* GeSi2C2Sn [Pmm2], N substituting for C (next to 4 Si), 1 in 8: DFT (r2SCAN) electronic DOS in a window of about ±0.4 eV centered on the Fermi energy 0.177 states/eV per atom
* (101)-oriented Ti5CuAl4 surface [#123], 8.3 Å thick film: DFT (PBEsol) work function 3.84 eV
* Y4Ir3Au [P4/mmm], Ta substituting for Y (13-fold site), 12.5% Ta: HISS electronic DOS in a window of about ±0.4 eV centered on the Fermi energy 0.392 states/eV per atom
* AgAsO3 [C2/m], (110) surface, 16.3 Å film: DFT (PBEsol) average distance from each atom to its closest neighbor 1.912 angstrom, slab thickness d between the centres of the outermost atoms 16.02 angstrom, closest atom–atom distance 1.678 angstrom
* MnAl2 [#70]: hybrid DFT (HSE06) electronic DOS in a window of about ±0.4 eV centered on the Fermi energy 0.484 states/eV per atom, spin polarization P close to the Fermi level -37.86 %, maximum spin magnetic moment on a single atom 4.016 μ_B
* Fe3Co2Ni3 [#156]: DFT (r2SCAN) formation enthalpy 0.03 eV atom⁻¹
* In2SSe2 [#12]: r2SCAN+D3(BJ) unit-cell parameter a 20.19 angstrom, unit-cell parameter b 3.969 angstrom, lattice parameter c 6.798 angstrom, density ρ 5.119 g/cc, average distance from each atom to its closest neighbor 2.573 angstrom, cell angle beta (conventional cell) 91.82 °
* ordered Zn0.25Cd0.75Se [#215]: WC theoretical largest gap near EF 0.525 eV, theoretical highest occupied to lowest unoccupied eigenvalue gap 0.525 eV
* Ca3La3Pd4 [#5], V_La× defect (site 1 of 2), 30-atom supercell, referenced to the pure elements: DFT (r2SCAN) formation enthalpy 2.39 eV
* Si2N2O [Cmc21]: SevenNet-0 (machine-learned potential) formation enthalpy -1.69 eV atom⁻¹; vs observed: formation enthalpy = -925 kJ/mol (sinoite, 298.15 K)
* (010)-oriented sodium nickelate surface [#59], 11.3 Å thick film: r2SCAN+rVV10 electronic DOS in a window of about ±0.2 eV centered on the Fermi energy 0.244 states/eV per atom
* MgLa2Co2 [Immm]: DFT (PBEsol) (remark: without LO-TO splitting) highest-frequency Γ mode without LO–TO splitting 241 1/cm